Computed values

Task: estimate the r2SCAN+U+rVV10 result for monoclinic Al₂Br₆I₂Ti (C2/m, monoclinic).
Answer: total magnetic moment per atom 0.00 μB per atom